{"formula": "Cu3 Ge1 P7", "sg": "P2_1/m", "xc": "HSE", "calculated Eg^dir [eV]": 0.83}
{"formula": "Ba3Ga3SbSi2O14", "sg": "P321", "xc": "HSE", "magnetic moment per atom [μB per atom]": 0.00}
{"formula": "LiPdCd3", "sg": "Cmcm", "case": "(010) surface", "xc": "r²SCAN", "E_surf [J/m²]": 0.71}
{"formula": "Cu2 Ge1 S2 Te1", "sg": "Cc", "xc": "r²SCAN", "mean atomic volume [Å^3/atom]": 20.8}